Computed values

DFT (r2SCAN) gives dissolved Os in ZrN [Fm-3m] (rich limits set by the pure elements or spontaneous vacancies, ignoring other compounds) (remark: this method missed its lab check) an equilibrium activation energy for diffusion by the N vacancy mechanism, relative to its most stable site (Zr-rich limit) of 3.19 eV and an activation energy for N-vacancy-mediated diffusion at equilibrium under N-rich conditions, referenced to the most stable site of 8.72 eV.